P63/mmc TaS2(0001) on Fddd TiSi2(001), fit 4 | r2SCAN+rVV10 | work of separation 1.64 J/m^2 | minimum distance across the interface d_min 2.34 Å | CPD 2.39 eV
F-43m ZnTe(110) on Immm CsS(101) | r2SCAN+rVV10 | work of separation 0.420 J/m^2 | minimum distance across the interface d_min 2.31 Å | dipole potential step across the interface 2.12 eV